First-principles data

SiNO glass (atomic ratio Si:N:O = 36.4:18.2:45.5), Co interstitial (Co(i)) by HSE06 (remark: this method failed its lab check in oxides; a learned potential made the glass; HSE06 spreads holes too much in silica) => standard deviation over sites of the transition level above valence band (+2/+1) 0.33 eV, standard deviation over sites of the transition level above valence band (+1/0) 0.98 eV
Si0.186C0.558N0.256:H glass (14 at.% H, density 2.307 g/cm³) by r2SCAN+rVV10 (remark: a learned potential made the glass) => harmonic heat capacity (500 K) 1.19 J/(g K), harmonic heat capacity (600 K) 1.32 J/(g K)
SiMgON glass (36.2 at.% Si, 5.4 at.% Mg, 19.9 at.% O and 38.6 at.% N) by r2SCAN+rVV10 (remark: a learned potential made the glass) => mean Born charge (Mg) 2.11 e, mean Born charge (N) -2.29 e, mean Born charge (O) -1.98 e, mean Born charge (Si) 3.22 e
SiYAlON glass (28.2 at.% Si, 9.7 at.% Y, 2.4 at.% Al, 29.8 at.% O and 29.8 at.% N) by r2SCAN+rVV10 (remark: a learned potential made the glass; this method failed its lab check; its conductivities tend to be low) => Allen-Feldman thermal conductivity (600 K) 1.14 W/(m K)